Simulation summary

| Crystal | System | Functional | Remark | Pd binding energy (one added atom) [eV] |
|---|---|---|---|---|
| AlN | palladium in an interstitial position | DFT (r2SCAN) | with the framework broken | -6.43 |